Q: What does GGA-PBE give for Zn2SSe (space group R-3m, no. 166) (using the Sn2SSe cell parameters)?
A: The average Fermi velocity is 2.984 10⁵ m/s.

Task: estimate the DFT-LDA result for Zr6TiN7 (space group R-3m, no. 166).
Answer: average volume per atom 11.3 Å3/atom

Q: What does r²SCAN give for Fe2Co5Ni (space group P4/mmm)?
A: The magnetization M is 1.89 μB/atom.

Task: estimate the PET-MAD-S 1.6 (machine-learned potential) result for ZnGeTe2 (space group R-3m, no. 166).
Answer: C44 31.82 GPa, polycrystalline Poisson's ratio ν (Hill average) 0.252, polycrystalline longitudinal sound velocity 3.799 km s⁻¹, S-wave velocity of the polycrystalline material 2.187 km s⁻¹ and ΘD (elastic) 247.4 K

Task: estimate the revPBE result for CuTaCo2 (space group P4/mmm, no. 123) (using the TiTaCo2 cell parameters).
Answer: density of states within about 0.2 eV of the Fermi energy 1.170 states/eV per atom, average Fermi velocity 2.618 10⁵ m/s and maximum local spin moment 0.000 μB

Task: estimate the GGA-PBE result for a 2D sheet of niobium(IV) selenide (using the NbS2 cell parameters).
Answer: E_vac − EF 5.39 eV

Task: estimate the GGA-PBEsol result for cubic cesium hexaiodozirconate.
Answer: ΔHf -1.48 eV per atom

Q: What does GGA-PBEsol give for InGaNSb (space group P3m1, no. 156)?
A: The density of states within about 0.2 eV of the Fermi energy is 0.213 states/eV per atom.